Simulation summary

Formula	Symmetry	System	Method	Surface energy per unit area [J/m^2]
(001) defect stannite zinc selenogallate surface	-	-	r²SCAN+rVV10	0.63
(211) Cu3V4O12 surface	Im-3	-	r2SCAN meta-GGA	0.74
(105) InGaGe2Te surface	I-4m2	-	r²SCAN+rVV10	0.82
(010) lithium tetrabromogallate surface	P2_1/c	-	r²SCAN+rVV10	0.13
(100) CsRbKAuPb3Sn surface	Pmn2_1	-	r²SCAN+rVV10	0.34
(11-2) AlSiO2N surface	Cc	-	r2SCAN meta-GGA	1.42
(301) Ba3SiSe5 surface	I4/mcm	-	r2SCAN meta-GGA	0.45
(111) Rb2KI2 surface	P4/nmm	-	r²SCAN+rVV10	0.16
(105) Hf2TiN surface	Immm	-	r2SCAN meta-GGA	2.14
SbO(AsO4)	C2/c	(11-2)-oriented surface	r2SCAN meta-GGA	1.03
(301) Cs2RbK6P3 surface	Pmmn	-	r2SCAN meta-GGA	0.25
Na2FeN2	Ibam	(010) surface	DFT (PBEsol)	0.54